DFT results

formula & symmetry & system & functional & remark & result \\
\hline
MnCr2O4 (manganese(II) chromite) & No. 227 & - & r2SCAN+rVV10 & - & formation energy from the elements -2.4 eV/atom \\
DyAgTe2 & No. 113 & - & hybrid DFT (HSE06) & 4f levels left out & calculated VBM–CBM gap 1.5 eV \\
Ag2HgGeSeS3 & Pc & neutral S vacancy, S-rich & r2SCAN+rVV10 & - & ΔEf 1.4 eV \\
TaNb2C2 & R-3m & - & DFT (r2SCAN) & - & formation energy from the elements -0.7 eV/atom \\